Computed values

At the PBEsol on HSE06 geometries level, a Lu-for-Hf substitution complexed with a Lu-for-Hf substitution (Lu_Hf–Lu_Hf) in monoclinic HfO2 (charge -1, spin 1/2, about C1 symmetry, nucleus: Lu with 7 O at 2.15 to 2.32 Å, part of the defect, 2.3 Å from the atom with the most spin) (remark: this charge is never the stable one; the isotropic part lacks core polarization) shows an isotropic ¹⁷⁵Lu hyperfine coupling a of -18.1 MHz and an anisotropic ¹⁷⁵Lu hyperfine constant b (A∥ = a + 2b) of 2.66 MHz. According to DFT (PBEsol), the Ga impurity on the (100) surface of cubic Cu in No. 225 (unreconstructed, with the step along [011], on the vicinal (9 -1 1) surface with terraces 11.4 Å wide, one Ga per 7.6 Å of step, relative to Ga in place of a top-layer Cu atom in the terrace's middle) (remark: not checked against measurements) has a site energy for substitution of a step-edge Cu atom of -0.06 eV, a relative energy of the solute on a first-layer Cu lattice site at the base of the step of 0.10 eV, a relative energy of the step-bound adatom configuration (additional Cu atom taken at the bulk energy per atom) of 0.17 eV and a site energy of the solute adsorbed on the terrace, with a bulk reservoir for the extra copper atom of 0.56 eV. At the HSE06 on r²SCAN geometries level, AlP (F-43m) with Zn replacing 3.12% of the Al atoms (7.6×10²⁰ cm⁻³) (periodic array of neutral dopants, at the undoped r2SCAN lattice, no spin-orbit coupling) (remark: this method missed its lab check) shows an optical m* (undoped host, RBA, same hole density p) of 0.616 m_0 and an unscreened free-carrier plasma energy from rigid emptying of the undoped host's valence bands to the same hole concentration of 1.30 eV. According to r²SCAN with HSE06 band edges, interstitial Pt in wurtzite BeO in P63mc (remark: a lower state may be missing; spin-orbit coupling matters here, and is left out; less sure for a partly filled d or f shell; an unsure finite-size correction; the host's gap may be too narrow) has a (4+/3+) CTL above the VBM of 2.00 eV, a (4+/3+) CTL below the CBM of 7.56 eV, a (3+/2+) CTL above the VBM of 2.27 eV, a (3+/2+) CTL below the CBM of 7.29 eV, a (2+/+) CTL above the VBM of 2.77 eV and a (2+/+) CTL below the CBM of 6.80 eV. At the PBEsol + Kubo-Greenwood level, a random distribution of F on the Ir sublattice of cubic Ir in No. 225 (12.0 per 100 lattice sites, atoms at rest, averaged over directions) (remark: the lattice partly rebuilt itself on relaxing) shows a ρ_res of 54.9 micro-ohm cm and a specific residual resistivity of the defects ρ0/c of 4.6 μΩ cm per % of sites. At the B3LYP-D4/C-PCM with 12 explicit outer waters level, the [VO2(C2H4O2)2(H2O)2]⁺ cation in water (octahedral, singlet, ligand bound by 2 carboxyl O, protonated at carboxyl O ×2; ligand, in any protonation state: acetate) shows a mean coordination bond length ⟨V–O(carboxyl)⟩ of 2.330 angstrom, a V–oxo bond length (avg.) of 1.615 angstrom, an average V–OH₂ bond length of 1.979 angstrom, a number of hydrogen bonds accepted from the solute by outer-shell water molecules of 4 and a number of solute–outer water hydrogen bonds with the solute as acceptor of 3. At the r²SCAN on HSE06 geometries level, a C-for-B substitution complexed with a missing B atom (C_B–v_B) in h-BN (at the measured lattice, charge 0, spin 1, about Cs symmetry, nucleus: B with 3 N at 1.39 to 1.47 Å, 3.95 Å from the atom with the most spin) (remark: not fully relaxed; in a test radical the isotropic part was over 25% off the all-electron value) shows an isotropic component of the boron-11 hyperfine interaction of -9.16 MHz and an A_dip(¹¹B) (A∥ = A_iso + 2A_dip) of 3.24 MHz. According to optB88-vdW//rev-vdW-DF2, Cu(CF3C(O)CC(CF3)O) adsorbed on Al/Cu-terminated θ-CuAl2(101) (remark: the same calculation in rev-vdW-DF2 missed its lab check) has a formation energy relative to Cu(s), H2O(g), CH4(g), HF(g) and H2(g) of 8.03 eV. At the LC-ωPBE-D3(BJ)/SMD//B3LYP-D4 level, the cleavage of the Si–N bond of the silicon nitride cluster model SiF3-N(SiH3)2 by H3PO4 in aqueous solution (2 further explicit waters, etchant at 1 mol/L, associative path) (remark: this method missed its lab check; ωB97M-V's Si-N barriers are far below those from measured etch rates) shows a Gibbs free energy barrier at 25 °C (largest rise from the reactants or any preceding minimum) of 39.7 kJ mol⁻¹ and a base-10 logarithm of the per-bond Eyring rate in s⁻¹ at 25 °C and an etchant concentration of 1 mol L⁻¹ of 5.8. According to PBEsol on HSE06 geometries, a Zn-for-Ti substitution (Zn_Ti) in rutile (TiO2) (charge -1, spin 1/2, about Cs symmetry, nucleus: Ti with 6 O at 1.83 to 2.09 Å, 2.09 Å from the atom with the most spin) (remark: this charge is never the stable one) has an isotropic hyperfine parameter a for ⁴⁷Ti of 2.18 MHz, an A_dip(⁴⁷Ti) (A∥ = A_iso + 2A_dip) of -0.12 MHz, a CQ(⁴⁷Ti) of -19.1 MHz and a local spin population from Voronoi analysis of -0.017 electrons. According to r²SCAN+rVV10//rev-vdW-DF2, the reaction Al(iPr-amd)Cl2* → Al(iPr-amd)Cl* + Cl* on Al/Cu-terminated η2-CuAl(001) (axes b < c < a) (iPr-amd: N,N'-diisopropylacetamidinate) (remark: this method puts whole depositions too far uphill) has a reaction energy for separately adsorbed reactants and products of -0.45 eV. According to rev-vdW-DF2, an ordered monolayer of the thiol C11H24S (R-SH → RS* + ½ H2, R = undecyl) on (111) face of bare aluminum (4.15 molecules per nm², 2 per cell) (remark: not checked against measurements; a thicker slab binds a little more weakly) has a per-molecule reaction energy ΔEr (from the uncoated surface and gaseous reactant, ΔEr < 0 favorable) of -2.07 eV and a SAM formation energy per area vs the unfunctionalized surface and gas-phase precursor (favorable when negative) of -8.6 eV/nm². According to r²SCAN+rVV10, the ligand transfer F* + Al(CH3)2(OCH3) → OCH3* + AlF(CH3)2, which hands OCH3 to a top Zr atom (originally bonded to 6 F) on β-ZrF4(100) (1.54 nm² cell) has a Bader charge of the reacting Zr atom at the transition state of 2.84 e, a Bader charge of the reacting F atom at the transition state of -0.83 e, a Bader charge of the reacting Al atom at the transition state of 2.46 e and a Bader charge of the reacting O atom at the transition state of -1.22 e. According to r²SCAN+rVV10, NH2 on Ge(111) whose top Ge atoms each carry one H (coverage 0.80 per nm², intact) (remark: at best metastable, as a reacted form is lower in r2SCAN+rVV10; a bond of the surface opens) has a shortest bond length between an N atom of the adsorbate and an Ge atom of the surface of 1.90 angstrom and a largest change in d(N–H) from the free to the adsorbed molecule of -0.010 angstrom. According to r²SCAN+rVV10, an individual zinc atom adsorbed on Si(111) whose outermost atoms are each terminated by one fluorine atom (remark: an idealized termination) has a minimum adatom–F distance at the TS of the lowest-barrier hop of 3.14 angstrom, a height above the topmost atom of the clean surface at the saddle point of the lowest-barrier hop of 2.58 angstrom, a q_Bader at the saddle point of the easiest hop of 0.05 e and a magnitude of the adatom's Hirshfeld spin moment at the transition state of the lowest-barrier hop of 0.00 μB. According to DFT (r2SCAN), P substituting for Si at the tetragonal MoSi2(110)/N-terminated TiN(111) coincidence interface (one solute atom per 0.71 nm², matched at 4:9 surface cells, rotated by 0.1°, TiN strained by 0.9% and 0.6%) (remark: not checked against measurements; an idealized interface, with no sites tried inside the TiN; the fracture surfaces are metastable) has an energy to move a solute from a substitutional site in bulk MoSi2 to the MoSi2 fracture surface (negative if bound) of -1.51 eV.